When an O atom (in O2; bonded to O, and to 2 Pd of the surface) of reacted O3 (split into O2 (on Pd) and O (on Pd)) on adsorbate-free Pd(111) (adsorbed at a surface density of 0.95 × 10¹⁴ per cm²) is calculated with r²SCAN on r²SCAN+rVV10 geometries (remark: other products may be lower), the O Bader charge (ground state) is -0.33 e, the O Bader charge (core-hole state, incl. hole charge) is -0.31 e and the Bader electrons gained by the adsorbate upon core-hole creation (overestimates the charge transfer) is 0.93. When the dissociation of adsorbed CH3CH2I into adsorbed CH2CH2I and H on N(CH3)2-precovered Mo(110) (4.5 N(CH3)2 per nm²) (surface cell area 1.12 nm²) is calculated with harmonic transition-state theory on optB88-vdW//rev-vdW-DF2 (remark: the same calculation in rev-vdW-DF2 missed its lab check on clean surfaces' barriers; the layer rearranges into a higher form than its reference, and a lower one may exist; a lower path, on which other bonds change too, may exist; may be too fast, as any rise to the separated fragments isn't counted; a reactant or product has no intact minimum), the log10 of the reactive sticking coefficient at 300 °C, neglecting site blocking by the layer is -5.9. We ran optB88-vdW//rev-vdW-DF2 on the reaction Ni(CH2CHCH2)(Cp)* → Ni(CH2CHCH)(Cp)* + H* on Al/Ni-terminated NiAl(110) precovered with 4.3 C2H5 per nm² (surface cell area 0.94 nm²) (remark: the same calculation in rev-vdW-DF2 missed its lab check on clean surfaces' barriers; the layer rearranges into a higher form than its reference, and a lower one may exist) and found that its barrier height from the adsorbed reactant to the transition state is 1.48 eV, its ETS relative to the gas-phase reactant is 1.03 eV and its transition-state destabilisation relative to the clean surface, both energies referenced to the gas (positive = less stable) is 0.67 eV. When aqueous-phase [TiO(C2H4NO2)2(OH)]− (distorted octahedral, singlet, ligand bound by 2 amine N and 2 carboxyl O; ligand, in any protonation state: glycinate) is calculated with ωB97M-V/SMD//B3LYP-D4 with no outer waters, the E(HOMO) is -9.852 eV, the E_LUMO (possibly a diffuse state) is 0.782 eV, the continuum solvation energy is -350.5 kJ/mol and the μ (center-of-mass origin) is 16.97 D. When an In atom (neighbours O at 2.08, 2.13, 2.18 and 2.24 Å; H at 1.80 Å; nearest metal Zn at 3.10 Å; 1.8 Å from the defect) at two interstitial H from a split H2 (charge 0; as one H on metal and a hydroxyl; the metals nearest to either H are In at 1.8 Å, Zn at 2.3 Å, In at 2.6 Å, In at 2.8 Å and In at 3.2 Å) in amorphous In-Zn oxide (In:Zn = 5:1) is calculated with HSE06 ΔSCF on r²SCAN geometries (remark: not checked against measurements; a learned potential made the glass), the In 3d core-level shift (CLS) from the mean In binding energy in the pristine film is -0.46 eV. When the gas-phase dissociative ionization e⁻ + AsMe2(NHtBu) → AsMe2⁺ + NHtBu + 2 e⁻ is calculated with CCSD(T)//ωB97X-D3(BJ) (remark: not checked against measurements), the thermochemical onset at 0 K is 10.63 eV. We ran DFT (PBEsol) on a 5-atom Zn cluster on bare tetragonal W2N(001), of the β-Mo2N type (lowest heaped or upright form) (remark: the surface is metastable, as it has a lower form) and found that its shortest Zn-Zn internuclear distance in the cluster is 2.50 angstrom, its shortest distance to a surface N atom is 2.15 angstrom, its net atomic charge summed over the cluster, Bader method is -0.23 e, its cluster net spin magnetic moment from Hirshfeld analysis is 0.0 μ_B and its cluster–support adhesion energy, E_adh (gas-phase cluster fixed in the adsorbed geometry as reference, positive for binding) is 7.71 eV. We ran optB88-vdW//rev-vdW-DF2 on the reaction Ni(CO)4* → Ni(CO)3* + CO* on Ni/Si-terminated NiSi(111) precovered with 6.9 CO per nm² (1.16 nm² cell) (remark: the same calculation in rev-vdW-DF2 missed its lab check on clean surfaces' barriers; the surface itself rearranges; the layer rearranges into a higher form than its reference, and a lower one may exist; it binds differently on the clean surface; the clean surface's value is doubtful) and found that its transition-state destabilisation relative to the clean surface, both energies referenced to the gas (positive = less stable) is 0.69 eV. We ran PBEsol ΔSCF on r²SCAN geometries on the P–Al complex (P_{Si}–Al_{Si}) in zircon-type HfSiO4 (charge 0, atom: P with 4 O at 1.54 to 1.55 Å, part of the defect) (remark: such values missed their lab check, which had only other elements) and found that its P 2p core-level binding energy shift relative to substitutional P on the Si site in charge state +1 is -0.29 eV. We ran binary-encounter-Bethe (BEB) theory on G0W0 levels//ωB97X-D3(BJ) on gaseous BCl(AsH3) (name: (arsine)chloroboron) (remark: this method missed its lab check) and found that its maximum total ionisation cross section by electron impact is 11.0 Å². We ran TASK on a silicon vacancy near the interface between SiO2 and Si0.75Ge0.25(001) strained to the Si lattice (depth in Si0.75Ge0.25 = 3.5 Å, relative to interface 1) (remark: one site in one model; one charge is only metastable; the defect moves or rebonds away from this site; a nearby site is lower; a lower state of another sort isn't counted; includes a wider rearrangement of the stack; the same calculation in HSE06 missed its lab check) and found that its +2/0 CTL relative to the Si0.75Ge0.25 VBM is -0.30 eV. When the reaction SiH* → H* + Si* on Ru(0001) precovered with 11.8 F per nm² (1.02 nm² cell) is calculated with r²SCAN+rVV10//rev-vdW-DF2 (remark: not checked against measurements; an adsorbed state may be short-lived), the energy change of the surface reaction, each species adsorbed on its own is 0.59 eV. When an O atom (bonded to 3 In and 1 Zn; 2.56 Å from the defect) at an O vacancy with one H 4.1 Å away (charge -1; as H on metal; the missing O was bonded to 3 In and 1 Ga; the metals nearest to the vacant site are In at 1.6 Å, In at 1.7 Å, In at 2.5 Å, In at 3.3 Å and In at 3.4 Å) in amorphous InGaZnO_x (In/Ga/Zn molar ratio 4/1/1) is calculated with HSE06 on r²SCAN geometries (remark: such values missed their lab check; a learned potential made the glass; it may ionize in a larger cell; metals trap two of the electrons, and in HSE06 such forms are almost never as stable as charge +1), the nuclear quadrupole coupling constant C_Q of ¹⁷O is -4.40 MHz. When the thermal (non-plasma) ALD of Ni on Ni(111), a NiCp2 half-cycle followed by an O2 half-cycle (doses: 10 Pa for 2 s then 100 Pa for 10 s, with 5 s purges) is calculated with a mean-field microkinetic model on rev-vdW-DF2 (worse than guessing on published processes) (remark: this model missed its lab check; the growth of metal is probably false, as such processes give oxides; may miss an oxide, with no Hubbard U; the model has no sink for the precursor's carbon, so any that stays limits growth; saturation is unsure, as dense layers rebuild the surface; no growth of Ni, with solid C favoured; that may be false, as this functional puts deposition too far uphill; a gap in growth may be false, as a full layer can jam in the model), the net Ni GPC at 100 °C is 0.00 atoms/nm² and the net Ni GPC at 200 °C is 0.00 atoms/nm². When a Ni substitutional on Mg (Ni_{Mg}) in cubic MgZn7Se8 in F-43m, No. 216 (chemically ordered alloy) is calculated with hybrid DFT (HSE06), the r_min(Ni–Se), charge state q = 0 is 2.42 angstrom, the Ni off-site displacement, q = 0 is 0.10 angstrom, the r_min(Ni–Se), charge state q = -1 is 2.40 angstrom and the Ni off-site displacement, q = -1 is 0.07 angstrom. When a Ga atom (bonded to 4 O at 1.83 to 1.88 Å) in amorphous InGaZnO_x (In/Ga/Zn molar ratio 3/2/1) (sample 5, generated by quenching, no defect introduced) is calculated with LAK on r²SCAN geometries (remark: such values missed their lab check; a learned potential made the glass), the ⁷¹Ga C_Q is 12.6 MHz.